First-principles data

| formula | space group | case | theory | remark | electrical resistivity at T = 295 K for a square cross-section interconnect line with 5 nm width [uOhm cm] | electrical resistivity at T = 295 K for a square cross-section interconnect line with 10 nm width [uOhm cm] | electrical resistivity at T = 295 K for a square cross-section interconnect line with 20 nm width [uOhm cm] |
|---|---|---|---|---|---|---|---|
| W2CoB2 | Immm | (100) top surface, current along [010], single crystal with fully diffuse surfaces | r2SCAN + a Boltzmann size-effect model | not checked against measurements; its bulk resistivity comes from a calculation that missed its lab check | 27.1 | 20.0 | 16.5 |